K2NaTa3O9 (P-3m1), Nb substituting for Ta (site 1 of 2), 1 in 6 by HSE06 (remark: doubtful: the cells may differ in a second way, such as a distortion that only some of them made, so their differences needn't come from the stated change) -> calculated largest spacing between adjacent energy levels near the Fermi level 3.601 eV, calculated HOMO-LUMO gap 3.601 eV
Ga₄P₃As (Cc, monoclinic), point defect Oᵢ⁰, periodic cell with 32 atoms by GW (G0W0@PBE) -> calculated largest spacing between adjacent energy levels near the Fermi level 1.707 eV, calculated HOMO-LUMO gap 1.707 eV [experiment: GaP0.75As0.25 (alloy, F-43m): band gap 2.12 eV (300 K, indirect, single-crystal epitaxial film, optical measurement)]
Zn₃Se₂Te (P3m1, trigonal), point defect Hᵢ⁰, periodic cell with 48 atoms by HSE06 -> calculated largest spacing between adjacent energy levels near the Fermi level 0.386 eV, calculated HOMO-LUMO gap 0.000 eV
RbK3Au2P2 (Pm) by DD-r2SCANH -> calculated largest spacing between adjacent energy levels near the Fermi level 1.964 eV, calculated HOMO-LUMO gap 1.964 eV
K2Ca2SbBi (P4mm) by HSE06 -> calculated largest spacing between adjacent energy levels near the Fermi level 1.763 eV, calculated HOMO-LUMO gap 1.763 eV
InAsO₄ (I4₁/amd, tetragonal), point defect V_O⁰, periodic cell with 36 atoms by GGA-PBEsol (remark: doubtful) -> calculated largest spacing between adjacent energy levels near the Fermi level 1.407 eV, calculated HOMO-LUMO gap 1.407 eV
SnGe₃O₈ (C2, monoclinic), point defect In_Ge (site 2 of 2), 1 of 6 replaced by HSE06 -> calculated largest spacing between adjacent energy levels near the Fermi level 3.463 eV, calculated HOMO-LUMO gap 0.287 eV, total spin magnetic moment of the cell 1 μ_B, largest atomic spin magnetic moment 0.274 μ_B
MgCN₂ (R3̄m, rhombohedral), point defect Ni_Mg, 1 of 16 replaced by HSE06 -> calculated largest spacing between adjacent energy levels near the Fermi level 4.171 eV, calculated HOMO-LUMO gap 4.171 eV, total spin magnetic moment of the cell 2 μ_B, largest atomic spin magnetic moment 1.699 μ_B
SrVSi₂O₇ (P2₁/m, monoclinic), point defect In_V, 1 of 4 replaced by HSE06 (remark: doubtful) -> calculated largest spacing between adjacent energy levels near the Fermi level 1.125 eV
Ba₃NiSb₂O₉ (P3̄m1, trigonal), point defect V_O⁰ (next to 1 Ni and 1 Sb), periodic cell with 30 atoms by r2SCAN+rVV10 -> calculated largest spacing between adjacent energy levels near the Fermi level 0.224 eV, calculated HOMO-LUMO gap 0.224 eV
TeO₂ (C2/c, monoclinic) by GGA-PBEsol -> calculated largest spacing between adjacent energy levels near the Fermi level 2.499 eV, calculated HOMO-LUMO gap 2.499 eV [experiment: TeO2 (α, P41212): optical gap 3.75 eV]
BBaLiO3 (No. 14), Zn atom occupying a B lattice site, 12.5% Zn-doped by HSE06 -> calculated largest spacing between adjacent energy levels near the Fermi level 4.489 eV, calculated HOMO-LUMO gap 1.385 eV, total spin magnetic moment of the cell 1 μ_B, largest atomic spin magnetic moment 0.413 μ_B
LiAuP2 (Cc) by HSE06 -> calculated largest spacing between adjacent energy levels near the Fermi level 0.666 eV, calculated HOMO-LUMO gap 0.666 eV
orthorhombic perovskite BaTiO₃ by vdW-DF-C09 -> calculated largest spacing between adjacent energy levels near the Fermi level 2.239 eV, calculated HOMO-LUMO gap 2.239 eV [experiment: BaTiO3 (P4mm): band gap 3.3 eV]
ZnSnSi2O7 (C2/c), neutral Sn interstitial, 44-atom cell by GW (G0W0@HSE06) -> calculated largest spacing between adjacent energy levels near the Fermi level 3.888 eV, calculated HOMO-LUMO gap 3.888 eV
Ba2InSbO6 (Fm-3m), P substituting for Sb, 1 in 4 by HSE06 -> calculated largest spacing between adjacent energy levels near the Fermi level 2.020 eV, calculated HOMO-LUMO gap 2.020 eV